Computed values

[rev-vdW-DF2] α-cristobalite SiO₂(101) surface with 4.9 single silanol groups per nm², band of the O-H stretch of OH bonded to Hf (one mode per cell) at the reacting site after the step Hf-O-H* + TiCl4 → Hf-O-TiCl3* + HCl (earlier: HfCl4 binds at O-H and loses Cl as HCl, then H2O replaces the grafted group's Cl with OH, releasing HCl (three times)), in-plane cell area of 1.6 nm² (remark: the product may have lower forms): mean bond length ⟨r⟩ of the stretching bonds = 0.969 Å